Computed values

Formula, Symmetry, System, Method, Remark, Result
"anion dissociation (ZrClBr2⁻ → ZrClBr⁻ + Br, gas phase)", -, -, ωB97M-V//ωB97X-D3(BJ), not checked against measurements; a ground state's spin is unsure, dissociation energy at 0 K 4.40 eV
methylated amorphous SiO2 with 2.8 Si-CH3/nm² and 1.4 OH/nm² (model of SiOCH), -, "reaction O-H* + RuCpEt(CO)2 → O-RuEt(CO)2* + CpH (RuCpEt(CO)2 = dicarbonyl(cyclopentadienyl)(ethyl)ruthenium), 1.45 nm² supercell", rev-vdW-DF2//r2SCAN+rVV10, not checked against measurements; one patch of a glass that a learned potential made; the slab may have a lower form, reaction energy (from the separated reactants to the adsorbed products) 0.25 eV; reaction energy (from the separated reactants to the separated products) 1.18 eV; desorption energy of the gaseous product 0.92 eV
HF-mediated Sc–O bond scission in the Sc2O3 model cluster Sc(OH)2(H2O)-OSc(OH)2(H2O) in water, -, "explicit solvation by 3 extra H2O, etchant conc. 1 M, alternate mechanism to the lowest found, via initial addition of the new ligand to the metal", PBE0-D3(BJ)/SMD//B3LYP-D4, "this method missed its lab check; the metal has fewer neighbors than in many solids, so may react far more easily than its film; the metal may hold too few waters; ωB97M-V's barriers on metals are below measured ones; forms with a further bridge, which can be much lower, were left out", Gibbs energy barrier at 25 °C (largest rise from the reactants or any minimum reached first) 46.7 kJ/mol
low-density amorphous structure of InGaZnO4 at 5.53 grams per cubic centimetre, -, "O atom (neighbours Zn at 1.97 Å (which has 4 O), In at 2.02 Å (5 O), In at 2.11 Å (5 O); H at 1.98 Å; 1.98 Å from the defect) with the most spin in its sphere at interstitial H (charge 0; as H on metal; nearest metals In at 2.1 Å, In at 2.7 Å, In at 2.8 Å, Zn at 3.0 Å and In at 3.4 Å)", DFT (r2SCAN), a learned potential made the glass; this form is never the stable one in HSE06, isotropic ¹⁷O hyperfine coupling -68.0 MHz; principal ¹⁷O hyperfine value (smallest in size) -17.0 MHz; principal ¹⁷O hyperfine value (middle in size) -17.0 MHz; principal ¹⁷O hyperfine value (largest in size) -170 MHz
fluorinated (-111) surface of monoclinic HfO2 with 18.3 F atoms per nm², -, "reaction Hf* + 4 F* + 3 CH3OH(g) → Hf vacancy + HfF(OCH3)3(g) + 3 HF(g) at a top Hf atom (originally bonded to already come out onto the surface, 6.3 Å from its site, and has 6 F), 1.31 nm² cell of a rebuilt version of the surface", r2SCAN+rVV10, "this method missed its lab check on which materials etch; the surface has many rebuilt forms, and lower ones may exist; the surface is metastable, as it has a lower form", overall reaction energy per atom removed 4.17 eV
gas-phase ion-pair formation e⁻ + WO2(NMe2)2 → WO(NMe2)2⁺ + O⁻ + e⁻, -, -, ωB97M-V//ωB97X-D3(BJ), not checked against measurements, thermochemical threshold energy at 0 K 12.01 eV
N on O's site in amorphous In-Ga-Zn oxide (In:Ga:Zn = 3:1:2), -, -, DD-PBE0, "a learned potential made the glass; not checked against measurements, and a related check on crystals missed; a single hole may be bound too weakly", standard deviation over sites of the transition level (+1/0) 0.51 eV; standard deviation over sites of the transition level (0/-1) 0.53 eV; standard deviation over sites of the transition level above valence band (+1/0) 0.50 eV; standard deviation over sites of the transition level above valence band (0/-1) 0.57 eV
Ta at the Σ3 (110) twist grain boundary in bcc Mo, -, "substituting for Mo, 1.19 solute atoms per nm²", LAK + Landauer transport, the same calculation in r2SCAN missed its lab check on pure metals' clean boundaries; the solute hardly binds there; the solute's site lies off the boundary plane; may not be converged, specific resistance added to the clean boundary's 0.028 fΩ m²; specific resistance 0.820 fΩ m²; mean electron reflection probability 47.7 %; Landauer conductance per area 0.5818 ×10¹⁵ S/m²
hydroxylated (0001) surface of α-Al2O3 with a bridging OH density of 15.3 nm⁻², -, "O atom (bonded to H and C) of intact adsorbed CF3COOH, coverage = 0.73/nm2", PBEsol ΔSCF on r2SCAN+rVV10 geometries, "not checked against measurements; partly dissociated, with a bond stretched by over 18%", core-level O 1s binding-energy shift (relative to O bonded to H and C in gaseous CF3COOH) -4.17 eV
bare (0001) facet of β-phase Si3N4, -, "band of the N-C stretch of CH2 bonded to C and N (mixed with the rock of CH3 bonded to C; the 3rd highest in wavenumber of 3 such; one mode per cell) at the reacting site after the step Hf(NEtMe)4 → Hf(NEtMe)3* + NEtMe*, cell area 1.5 nm²", r2SCAN+rVV10, not checked against measurements; the product may have lower forms, "infrared intensity (per cell, field normal to the surface) 3.4 km/mol"
Al3Sc (scandium trialuminide), Pm-3m, Co on Sc's site at the coherent twin boundary on (111), DFT (r2SCAN), not checked against measurements; the reference site may not be converged; the guest's magnetic state differs between sites; a lower structure may be missing, "segregation energy (on the site nearest the fault plane, negative if bound) -0.151 eV; segregation energy (on the lowest site near the fault, negative if bound) -0.219 eV; change in the fault energy per 1% of sites (estimated for a dilute random solution) -2.6 mJ/m²"
post-reaction complex for the gas-phase ligand metathesis WOF4 + AlH(CH3)2 → WH(O)F3 + Al(CH3)2F, -, total electron spin 0, ωB97X-V, -, F-Al distance (additional bond between the two reactants) 1.91 Å; F-Al Mayer bond order (additional bond between the two reactants) 0.44; total Hirshfeld charge on the first reactant's atoms -0.10 e
amorphous In-Ga-Zn oxide (In:Ga:Zn = 2:2:1), -, "O atom (bonded to 1 In and 2 Ga; 3.94 Å from the defect) at interstitial H (charge -1; as a hydroxyl; nearest metals Ga at 2.3 Å, In at 2.4 Å, In at 2.4 Å, Zn at 2.5 Å and Ga at 2.5 Å)", LAK on r2SCAN geometries, "such values missed their lab check; a learned potential made the glass; it may ionize in a larger cell; metals trap two of the electrons, and in HSE06 such forms are almost never as stable as charge +1", quadrupole coupling C_Q of ¹⁷O 5.35 MHz
"near-interface trivalent silicon (two N back bonds, one O back bond), Si2N2O on Si(001)", -, "3.4 Å into the amorphous Si2N2O from interface 2, total charge 0, reaction: Si-F + H2O → Si-OH + HF", RPBE, one path at one site in one model; no saddle lies above both ends; not checked against measurements, energy of the transition state relative to the neutral passivated site alone and H2O in the gas 2.62 eV
"layered hexagonal GaN alloyed with In (33.3% of the cation sublattice), flat layers imposed", -, "pinned to the wurtzite polymorph's (0001) surface mesh, biaxial in-plane strain of +3%, cation disorder from a single Ga32In16N48 SQS", DFT-PBEsol, not checked against measurements, lattice constant a 3.398 Å; lattice constant c 4.958 Å
Ni12Ca2As7, P-6, r2SCAN lattice parameters and atomic positions, HSE06 + Boltzmann transport with a constant mean free path, the same calculation in r2SCAN missed its lab check; the mean Hall coefficient's sign depends on the scattering that is assumed; so anisotropic that a polycrystal's value can lie far from the mean, apparent carrier density from the size of the mean Hall coefficient at 295 K 6.24 ×10²² cm⁻³; Hall mobility at 295 K per nm of mean free path 0.560 cm²/(V s)
the gas-phase reaction RhCp(CO)(OH2) → RhCp(CO) + H2O, -, -, CCSD(T)//PBE0-D3(BJ), not checked against measurements; a ground state's spin is unsure, bond dissociation enthalpy at 298 K 75.5 kJ/mol
Ru(0001) fully covered with fcc-site H, -, "C atom (in C7H20NSi, which has no bond to the surface; bonded to 3 H and Si; C-Si 1.85 Å; one of 2 alike) of reacted SiMe3(NEt2) (turned into C7H20NSi (with H from the slab, with no bond to the surface)), coverage = 0.99/nm2", r2SCAN ΔSCF on r2SCAN+rVV10 geometries, "its lab check passed, but had no case like this; other products may be lower; the hole is probably overscreened in this small cell; a charge-transfer final state, so the main line may lie higher", "core-level C 1s binding energy (from the Fermi level, calibrated to one measured line) 285.53 eV"
molybdenum–tellurium neutral-atom pair in isolation, -, putative electronic ground state, scalar-relativistic r2SCAN, -, energy of the next electron configuration found above the lowest (2.2 Å apart) 0.89 eV
clean Si(001)-2×1, -, "gain peak (mostly the Si-H stretch of SiH bonded to three Si) in the infrared difference spectrum (after less before, reacting groups only, field normal to the surface, 20 cm-1 line width) of the step SbH3(g) → SbH2* + H* (at the two atoms of one dimer (bare Si and bare Si)), 2.4 nm² cell", r2SCAN+rVV10, the product may have lower forms, harmonic wavenumber 2162 cm-1
a free-standing (110) film of 8 cation layers cut from monoclinic (P21/c) ZrO2, -, with 5 H2O taken up on each face per 39 Å² cell, r2SCAN+rVV10, the same calculation in HSE06 missed its lab check; some molecules are loosely bound and turn easily; sensitive to the arrangement of H; the k-mesh can miss a band edge, "ionisation energy (from the bulk band edge, mean of both faces) 6.76 eV"
germanium–palladium neutral-atom pair in isolation, -, putative electronic ground state, scalar-relativistic r2SCAN, -, highest occupied orbital energy (0.3 Å apart) -3.04 eV; highest occupied orbital energy (0.35 Å apart) -5.80 eV; highest occupied orbital energy (0.4 Å apart) -6.50 eV; highest occupied orbital energy (0.45 Å apart) -6.07 eV; highest occupied orbital energy (0.5 Å apart) -5.30 eV; highest occupied orbital energy (0.6 Å apart) -4.73 eV
Zn-for-Mo substitution in a freestanding 2H-phase MoSe2 monolayer, -, -, r2SCAN+rVV10, not checked against measurements, formation energy when neutral (from hcp Zn and bcc Mo) 4.50 eV
Ti-doped polar orthorhombic HfO2 (Pca2₁) with Ti on 18.8% of cation sites, -, "unstressed, disorder represented by a single Hf26Ti6O64 quasirandom cell", r2SCAN+rVV10, -, effective coordination number of Ti 5.9; mean bond length of Ti 2.011 Å; effective coordination number of Hf 6.7; mean bond length of Hf 2.123 Å; effective coordination number of O 3.3; mean bond length of O 2.098 Å
RuSi, Pm-3m, slip by [001] on (100), DFT (r2SCAN), -, slip vector length 2.914 Å
aqueous [In(C6H5O7)(OH)(H2O)2]⁻ ion, -, "distorted octahedral, singlet, ligand bound by 1 alcohol OH and 2 carboxyl O, protonated at coordinated alcohol O; ligand, in any protonation state: citrate", ωB97M-V/SMD//B3LYP-D4 with no outer waters, -, intrinsic atomic orbital charge on In 1.58 e; intrinsic atomic orbital charge on the citrate ligand -2.29 e; mean intrinsic atomic orbital charge per water ligand 0.16 e; intrinsic atomic orbital charge on the hydroxide ligand -0.61 e; intrinsic atomic orbital charge on the most positive H 0.439 e
bare W(110), -, "C atom (bonded to O and Mo, and to 3 W of the surface; one of 3 alike) of intact adsorbed Mo(CO)6, coverage 0.88 per nm²", r2SCAN ΔSCF on r2SCAN+rVV10 geometries, "not checked against measurements; at best metastable, as a reacted form is lower", "core-level C 1s binding-energy shift (relative to C bonded to O and Mo in gaseous hexacarbonylmolybdenum, after adding the adsorbate-free surface's work function) -3.98 eV; initial-state part of the C 1s shift (relative to C bonded to O and Mo in gaseous hexacarbonylmolybdenum, after adding the adsorbate-free surface's work function) -0.50 eV; final-state (screening) part of the C 1s shift (relative to C bonded to O and Mo in gaseous hexacarbonylmolybdenum, after adding the adsorbate-free surface's work function) -3.48 eV"
"single Ta atom on free-standing ML 1H-WSe2 with an in-plane Se divacancy, both vacancies in the top face at adjacent sites", -, -, RPBE on r2SCAN+rVV10 geometries, "not checked against measurements; from below, a trap on the path costs more to leave; assumes that the spin changes freely", barrier to pass through the sheet from where it lands (from above) 4.49 eV; barrier to pass through the sheet from where it lands (from below) 0.01 eV
gas-phase reaction BCl3 + NH3 → BCl2(NH2) + HCl, -, -, PBE0-D3(BJ), -, magnitude of the transition state's imaginary frequency 864 cm-1; N-H distance in the transition state (breaking bond) 1.221 Å; B-Cl distance in the transition state (breaking bond) 2.615 Å; Cl-H distance in the transition state (forming bond) 1.614 Å; B-N distance in the transition state (forming bond) 1.503 Å
a parallel bilayer of SnS2 on ZrS2 in AbC BcA stacking, -, "sites lettered from the bottom, anions in capitals, strained to a common lattice", DFT (LDA), not checked against measurements, energy relative to AbC AbC stacking 26.80 meV per unit cell; interlayer spacing between the facing atomic planes 2.903 Å; electrostatic potential step (vacuum above minus below) -86.7 mV; interlayer shear mode of rigid layers 13.9 cm-1; interlayer breathing mode of rigid layers 36.9 cm-1
gas-phase DEA reaction e⁻ + LiBr → Li + Br⁻, -, -, B2GP-PLYP-D3(BJ)//ωB97X-D3(BJ), not checked against measurements, thermochemical threshold energy at 0 K 0.89 eV
ZrO2 (polar orthorhombic Pca2₁) doped with Dy on 12.5% of the cation sublattice and charge-balanced by vacancies on 3.12% of O sites, -, "unstressed, disorder represented by a single Zr28Dy4O62 quasirandom cell", DFT-PBEsol, not checked against measurements; a more distorted form of the stress-free polar phase is lower, lattice constant a 5.273 Å; lattice constant b 5.093 Å; lattice constant c 5.143 Å